Formula  Symmetry  Theory  Formation energy [eV per atom]
K3Ce2ThS6  C2/m  r²SCAN+rVV10  -2.08
TiTaB4  P6/mmm  r2SCAN  -0.93
TaNb4Pt  P21/m  r2SCAN  -0.24
K2Y2TeS6  C2/m  r²SCAN+rVV10  -1.57
Sc3Cu9Ga2  Immm  r2SCAN  -0.23
WNiRhPt3  Cmcm  r2SCAN  -0.15
Cu2O(SeO4)  C2/c  r²SCAN+U  -0.74
SrNi4In2  I4/mcm  r2SCAN  -0.19
Y2OsB6  Pbam  r2SCAN  -0.71
Nb4GaB2P  P-6m2  r2SCAN  -0.74
Sr2ScInTe5  Cmc21  r²SCAN+rVV10  -1.41
U2W3Si4  P21/c  r2SCAN  -0.35
Pb3Po2I2  C2/m  r²SCAN+rVV10  -0.48
Ti5CuSb3  P63/mcm  r2SCAN  -0.55
MgSc4S5  I4/m  r2SCAN  -1.99
Ca2RhCu3Ge4  P-4m2  r2SCAN  -0.46